Calculated properties

* Y3Mg3Rh2Ga (space group P-62m, hexagonal): r²SCAN CIELAB lightness L* 81, CIELAB red-green coordinate a* 1, b* value -1, C*ab 1
* NiTeSe2 (space group R-3m, rhombohedral): r²SCAN CIELAB lightness L* 81, CIELAB red-green coordinate a* -1, b* value 6, C*ab 6
* TiAgIn2 (space group P4/mmm, tetragonal): r²SCAN CIELAB lightness L* 76, CIELAB red-green coordinate a* 0.00, b* value -1, C*ab 1
* LaAgZn3 (space group P63/mmc): r²SCAN CIELAB lightness L* 82, CIELAB red-green coordinate a* -2, b* value 4, C*ab 4
* V2Ru5Si (space group Pbam, orthorhombic): r²SCAN CIELAB lightness L* 84, CIELAB red-green coordinate a* 0.00, b* value -1, C*ab 1
* Sr2ZnIn7 (space group P-4m2): r²SCAN CIELAB lightness L* 82, CIELAB red-green coordinate a* 0.00, b* value -4, C*ab 4
* Ba4SrIn5Sn (space group P-6m2, hexagonal): r²SCAN CIELAB lightness L* 78, CIELAB red-green coordinate a* 2, b* value 3, C*ab 3
* MgNiIn (space group Fddd, orthorhombic): r²SCAN CIELAB lightness L* 78, CIELAB red-green coordinate a* 4, b* value 0.00, C*ab 4
* MgPdAu6 (space group Fmmm): r²SCAN CIELAB lightness L* 79, CIELAB red-green coordinate a* 5, b* value 7, C*ab 9
* TiNiZn2 (space group I4/mmm, tetragonal): r²SCAN CIELAB lightness L* 76, CIELAB red-green coordinate a* 1, b* value 3, C*ab 3
* D011 NiAl3: r²SCAN CIELAB lightness L* 81, CIELAB red-green coordinate a* 3, b* value -3, C*ab 4
* Cr4InGeC2 (space group P-6m2): r²SCAN CIELAB lightness L* 77, CIELAB red-green coordinate a* 1, b* value 1, C*ab 1